First-principles data

crystal & case & method & remark & result \\
\hline
amorphous Ta$_2$O$_5$ bearing 4.7 OH groups per square nanometer & surface Ta atom (bonded to 6 O, and to O of the adsorbate; 3.7 Å below the adsorbate-free surface's top heavy atom) beside the adsorbed product of the step O-Hf(C5H5)(NMe2)2* + H2O → O-Hf(C5H5)(NMe2)(OH)* + HNMe2 (earlier: HfCp(NMe2)3 binds at O-H and loses NMe2 as HNMe2), adsorbed at a surface density of 0.79 × 10¹⁴ per cm² & r2SCAN on r2SCAN+rVV10 geometries & one small patch, and a learned potential made the glass; the surface is metastable, as it has a lower form; the product may have lower forms & Q$_{Bader}$ of Ta (ground state) 2.93 e; atoms-in-molecules (AIM) charge on Ta with the core vacancy present and its charge counted 2.81 e \\
In$_2$O$_3$(111) (bixbyite, clean surface) & Ta atom (in Cl4Ta; bonded to 4 Cl, and to 2 O of the surface) of reacted TaCl5 (split into Cl4Ta (on In and O) and Cl (on In)), adsorbed at a surface density of 0.56 × 10¹⁴ per cm² & r2SCAN on r2SCAN+rVV10 geometries & other products may be lower & Q$_{Bader}$ of Ta (ground state) 2.62 e; atoms-in-molecules (AIM) charge on Ta with the core vacancy present and its charge counted 2.41 e; change in adsorbate Bader electron population from the ground state to the core-hole state (overestimates electron transfer) 0.58 \\